PBEsol on HSE06 geometries gives the Sr–vacancy complex (SrHf–VO) in ordered Hf0.5Zr0.5O2 (Pc) (polar orthorhombic phase, Hf and Zr in alternate (001) planes, charge -1, spin 1/2, on the O site with 2 Hf and 1 Zr at a mean 2.11 Å, about C1 symmetry, nucleus: Sr with 7 O at 2.33 to 2.89 Å, part of the defect, 3.67 Å from the atom with the most spin) (remark: the sign means little, as η is near 1) a ⁸⁷Sr quadrupole coupling e²Qq/h of 66.6 MHz.